{"compound": "underdense amorphous InGaZnO4 of density 4.75 g/cm³", "system": "In atom (bonded to 4 O; to 5 O without the defect; 3.28 Å from the defect) at an O vacancy holding one H (charge -1; as H on metal; the missing O was bonded to 1 In, 1 Ga and 1 Zn; nearest metals Zn at 1.6 Å, Ga at 2.0 Å, In at 2.5 Å, Ga at 3.2 Å and Zn at 3.7 Å)", "method": "r2SCAN meta-GGA", "remark": "not checked against measurements; a learned potential made the glass; metals trap two of the electrons, and in HSE06 such forms are almost never as stable as charge +1; without the cell's charged background, about 0.2 eV higher per unit of positive charge; with the core hole its sign may differ", "In 1s binding energy shift without final-state effects, relative to the In average in the defect-free film [eV]": 0.64, "In 1s binding energy shift in the initial-state approximation, relative to the same atom without the defect [eV]": -0.08}